Simulation summary

Q: What does ωB97M-V/SMD//B3LYP-D4 with no outer waters give for [Co(C2H8N2)(OH)(H2O)3]²⁺(aq) (octahedral, singlet, ligand bound by 2 amine N; ligand, in any protonation state: ethylenediamine)?
A: The Co-N(amine) bond order (Wiberg) is 0.49, the Co–OH Wiberg bond index is 0.58, the lowest Co–OH2 Wiberg bond index is 0.23 and the Co–H₂O Wiberg bond order (highest value) is 0.26.